Q: What does MACE-MPA-0 (machine-learned potential) give for Be1 N2 O1 Sr3 (space group P4/mmm)?
A: The Hill-averaged shear modulus GH is 38.88 GPa, the E_Hill is 99.93 GPa, the elastic constant C11 is 146.8 GPa, the elastic constant C12 is 40.80 GPa, the elastic constant C13 is 43.63 GPa and the elastic constant C33 is 148.6 GPa.